Simulation summary

r2SCAN run on tetragonal BaCa2Mg [P4mm] finished: permittivity at 633 nm (ε1) = -6.9, permittivity at 633 nm (ε2) = 6.1
r²SCAN with spin–orbit coupling run on NiIr2 [Cm] finished: magnetic anisotropy constant = 4.95 MJ/m³, magnetic anisotropy energy = 1.2 meV per magnetic atom, magnetic anisotropy field = 27 T, magnetic hardness parameter = 5.47, bound on the energy product = 41 kJ/m³, spin magnetisation = 0.46 T
r²SCAN+rVV10 run on monoclinic C4H8CdO6 [P2_1/c] finished: elastic constant (C46) = 2.1 GPa
r2SCAN run on tetragonal La2NbIr3Ge4 [P-4m2] finished: reflectance (450 nm) = 47 %, reflectance (550 nm) = 47 %, reflectance (633 nm) = 49 %, reflectance (650 nm) = 50 %
r2SCAN run on cubic Y12Co6Au [Im-3] finished: states at Fermi level with spin-orbit coupling = 0.86 per eV per atom
r²SCAN with spin–orbit coupling run on monoclinic Rb(NH3)2I [C2/c] finished: valence spin splitting = 0.00 meV, valence spin splitting coefficient α = 0.00 eV Å, conduction spin splitting = 0.00 meV, conduction spin splitting coefficient α = 0.00 eV Å
HSE06 run on monoclinic strontium molybdate [C2/m] finished: theoretical band gap = 5.6 eV
r2SCAN run on tetragonal HfRhPdGa [I-4m2] finished: volume = 16 Å³/atom